r2SCAN+rVV10 predicts that polar orthorhombic Hf0.5Zr0.5O2 (space group Pca2₁) ((011) film at 0% biaxial strain, one quasi-random Hf16Zr16O64 cell) has a density ρ of 8.269 g/cm³ and an effective polar phonon frequency of 310 cm⁻¹.
r2SCAN+rVV10 predicts that ZrO2 with the tetragonal P42/nmc structure (clamped to the polar phase's (101) plane at 0% biaxial strain, in its own lowest orientation) has a density ρ of 6.097 g/cm³ and an effective polar phonon frequency of 213 cm⁻¹.
DFT (PBEsol) gives Rh80C20 as a non-crystalline solid (melt-quenched) (remark: some light atoms bonded to each other; not fully relaxed; a learned potential made the glass) a density (ρ) of 11.1 g/cm³.
r2SCAN+rVV10 predicts that manganese-doped HfO2 in the polar Pca2_1 phase, Mn on 9.38% of cation sites with compensating V_O on 4.69% of O sites (stress-free, one quasi-random Hf29Mn3O61 cell) (remark: the polar phase is strongly distorted) has a density ρ of 9.924 g/cm³ and an effective polar phonon frequency of 247 cm⁻¹.
r2SCAN+rVV10 predicts that wz-AlN:Zn,W with 12.5% Zn and 4.17% W as percentages of all cation sites (stress-free, one quasi-random Al40Zn6W2N48 cell) has a density ρ of 4.056 g/cm³, an effective frequency of polar phonons polarised perpendicular to c of 618 cm⁻¹ and an effective frequency of polar phonons polarised along c of 553 cm⁻¹.
rev-vdW-DF2 predicts that solid Ga2(C7H10F6NO2)2(Me)4 (C7H10F6NO2 has SMILES COCCNCC([O-])(C(F)(F)F)C(F)(F)F) (molecular crystal, space group P21/c, 2 formula units per primitive cell, hypothetical packing copied from the In analogue) (remark: the molecule's bonds changed as the crystal relaxed, so its structure may be wrong) has a density ρ of 1.747 g/cm³ and a unique-axis cell parameter of 12.094 Å.
r2SCAN+rVV10 predicts that wurtzite GaN with Y on 16.7% of the cation sites (stress-free, one quasi-random Ga40Y8N48 cell) has a density ρ of 5.890 g/cm³, an effective frequency of polar phonons polarised perpendicular to c of 517 cm⁻¹ and an effective frequency of polar phonons polarised along c of 462 cm⁻¹.
r2SCAN+rVV10 gives Ce-doped tetragonal Hf0.5Zr0.5O2 (P42/nmc) with 12.5% of the cation sites substituted (clamped to the polar phase's (001) plane at -2% biaxial strain, in its own lowest orientation, one quasi-random Hf14Zr14Ce4O64 cell) a density ρ of 8.207 g/cm³ and an effective polar phonon frequency of 194 cm⁻¹.
DFT (PBEsol) gives randomly placed interstitial C atoms in Mo [#229] (3.0 per 100 lattice sites) a density ρ of 10.3 g/cm³ and a (V − V_perfect)/V_perfect at equal number of lattice sites (uncertainty ≥ 0.5 pp) of 1.6 %.
rev-vdW-DF2 predicts that solid Al2(C7H13N2)2(Me)4 (C7H13N2 has SMILES CC(C)[N-]C1=NCCC1) (molecular crystal, space group P21/c, 2 formula units per primitive cell) has a density ρ of 1.149 g/cm³, a unique-axis cell parameter of 8.360 Å and a lowest optic mode frequency at the Brillouin-zone centre of 36 cm⁻¹.
r2SCAN+rVV10 gives defective monoclinic HfO2 (P21/c) containing non-charge-compensated O vacancies, 1.56% of O sites (clamped to the polar phase's (001) plane at -2% biaxial strain, in its own lowest orientation, Hf32O63 cell) a density ρ of 10.508 g/cm³ and an effective polar phonon frequency of 367 cm⁻¹.
r2SCAN+rVV10 predicts that tetragonal P42/nmc ZrO2 with Y and Nb substituting 12.5% and 12.5% of the cations, respectively (stress-free, one quasi-random Zr24Y4Nb4O64 cell) has a density ρ of 6.012 g/cm³ and an effective polar phonon frequency of 247 cm⁻¹.